{"compound": "H₂O₂ adsorbed on low-cristobalite SiO₂(101) with a surface Si–CH₃ density of 4.9 nm⁻²", "system": "associative (non-dissociative) adsorption at 0.61 nm⁻²", "method": "rev-vdW-DF2//r2SCAN+rVV10", "remark": "not checked against measurements", "adsorption energy E_ads (negative = exothermic) [eV]": -0.40}
{"compound": "HfCp(NMe2)3 adsorbed on Si(111), with one H on each top Si atom", "system": "coverage 0.87 per nm², intact", "method": "r2SCAN+rVV10", "remark": "not checked against measurements", "adsorption energy E_ads (negative = exothermic) [eV]": -0.56}
{"compound": "Co(acac)3 on the hydroxylated α-Al₂O₃(0001) surface with 15.3 bridging OH per square nanometre", "system": "associative (non-dissociative) adsorption at 0.73 nm⁻²", "method": "RPBE-D3//r2SCAN+rVV10", "remark": "not checked against measurements", "adsorption energy E_ads (negative = exothermic) [eV]": -0.98}
{"compound": "TiBr4 adsorbed on bare RuAl(110)", "system": "coverage 1.00 per nm², intact", "method": "vdW-DF2", "remark": "the same calculation in r2SCAN+rVV10 missed its lab check; partly dissociated, with a bond stretched by over 18%; at best metastable, as a reacted form is lower in r2SCAN+rVV10", "adsorption energy E_ads (negative = exothermic) [eV]": -2.03}
{"compound": "H₂O adsorbed on the clean m-HfO₂(001) surface", "system": "associative (non-dissociative) adsorption at 0.95 nm⁻²", "method": "r2SCAN+rVV10", "remark": "the surface is metastable, as it has a lower form; at best metastable, as a reacted form is lower in r2SCAN+rVV10", "adsorption energy E_ads (negative = exothermic) [eV]": -1.64}
{"compound": "HF adsorbed on the hydroxylated monoclinic ZrO₂ (-111) surface (4.5 bridging OH/nm²)", "system": "associative (non-dissociative) adsorption at 0.75 nm⁻²", "method": "RPA+rSE@PBEsol//r2SCAN+rVV10", "remark": "not checked against measurements; at best metastable, as a reacted form is lower in r2SCAN+rVV10", "adsorption energy E_ads (negative = exothermic) [eV]": -0.88}
{"compound": "O2 adsorbed on Ru(0001) precovered with 1.3 PhEt per nm²", "system": "1.59 nm² cell, PhEt: ethylbenzene", "method": "r2SCAN+rVV10//rev-vdW-DF2", "remark": "the same calculation in rev-vdW-DF2 missed its lab check on clean surfaces; an adsorbed state may be short-lived", "E_ads (negative if bound) [eV]": -2.21}
{"compound": "surface-bound MoOI on (10-11)-oriented hexagonal MoSi₂ with silicon termination", "method": "r2SCAN+rVV10//rev-vdW-DF2", "remark": "the same calculation in rev-vdW-DF2 missed its lab check", "E_ads (negative if bound) [eV]": -5.57, "formation energy taking Mo(s), HI(g), H₂O(g) and H₂(g) as the reference states [eV]": -2.34}
{"compound": "CH3NH2 adsorbed on N/Ti-terminated TiN(100)", "method": "rev-vdW-DF2", "remark": "this method missed its lab check", "E_ads (negative if bound) [eV]": -1.02, "formation energy relative to CH₄(g), NH₃(g) and H₂(g) [eV]": 0.02}
{"compound": "Ir(MeCp)(chd) adsorbed on Ir(111)", "system": "chd: 1,3-cyclohexadiene", "method": "rev-vdW-DF2", "remark": "this method missed its lab check", "E_ads (negative if bound) [eV]": -1.18, "ΔE_f (vs. Ir(s), CH₄(g), H₂(g)) [eV]": 12.40}
{"compound": "AlCl₃ on the GaN(0001) surface with three F atoms per four top-layer Ga", "system": "associative (non-dissociative) adsorption at 0.95 nm⁻²", "method": "r2SCAN+rVV10", "remark": "not checked against measurements; partly dissociated, with a bond stretched by over 18%; the slab has an unscreened polarization field; counts from the monomer, though the vapour can be largely dimers; at best metastable, as a reacted form is lower in r2SCAN+rVV10; a bond of the surface opens", "adsorption energy E_ads (negative = exothermic) [eV]": -3.68}
{"compound": "pyridine adsorbed on β-Si3N4(0001) with 6.0 OH and 6.0 NH per nm²", "system": "associative (non-dissociative) adsorption at 0.67 nm⁻²", "method": "CCSD(T)-corrected RPA+rSE//r2SCAN+rVV10", "remark": "not checked against measurements; the surface is metastable, as it has a lower form", "adsorption energy E_ads (negative = exothermic) [eV]": -0.70}
{"compound": "CH₃CH(CH₃)OH on ethylbenzene-modified Mo(110) (1.7 ethylbenzene molecules nm⁻²)", "system": "1.75 nm² cell, PhEt: ethylbenzene", "method": "optB88-vdW//rev-vdW-DF2", "remark": "the same calculation in rev-vdW-DF2 missed its lab check on clean surfaces; the search may have missed a lower arrangement of the layer", "E_ads (negative if bound) [eV]": -0.95}
{"compound": "atomic Br adsorbed on bare NiSi(010), in the setting Pnma, whose b is the shortest axis", "system": "coverage of 0.89 × 10¹⁴ cm⁻²", "method": "RPBE", "remark": "not checked against measurements; the thin slab distorts; the surface is metastable, as it has a lower form", "adsorption energy E_ads (negative = exothermic) [eV]": -2.87, "E_ad referenced to 0.5 Br₂ [eV]": -1.75}